Simulation summary

Formula & Symmetry & Method & Result & observed \\
\hline
MnCo$_{4}$Ga$_{3}$ & Pmmm, orthorhombic & PBEsol+DMFT & largest paramagnetic-state d-shell local moment at long times 3.369 Bohr magnetons; largest equal-time local magnetic moment of any d shell 3.564 Bohr magnetons & - \\
tetragonal Ni$_{3}$P & - & GGA-PBEsol & calculated bandgap energy 0.00 eV & band gap 0 eV (a metal, no gap) \\